Computed values

1. CaSmCuCoO6 (Cm): r2SCAN (remark: 4f moments left out) magnetization 0.33 T, energetic preference for ferromagnetism over the lowest-lying alternative ordering 41 meV per magnetic atom
2. LiCo2O4 (P2/m): r2SCAN (remark: the magnetic order is undecided) magnetization 0.00 T, Fermi-level spin polarization magnitude 0.0 %, energetic preference for ferromagnetism over the lowest-lying alternative ordering -1.4 meV per magnetic atom